First-principles data

crystal  symmetry  case  theory  remark  highest phonon wavenumber at q = 0 (without LO–TO splitting) [cm-1]  lab value
cubic perovskite YAlO3  No. 221  -  DFT-PBEsol  without LO-TO splitting  797  -
Ca1 O3 Ti1  No. 160  -  DFT-PBE  without LO-TO splitting  615  -
Pb1 Pd1 Ru1 Zn1  No. 99  +0.8% biaxial strain parallel to (001)  PET-MAD-S 1.6 (machine-learned potential)  without LO-TO splitting  185  -
β-tin Si  I41/amd  +3% uniaxial strain along [110]  DFT-PBE  without LO-TO splitting  311  unstrained Si (Fd-3m): highest zone-centre phonon = 520 cm⁻¹ (Raman scattering)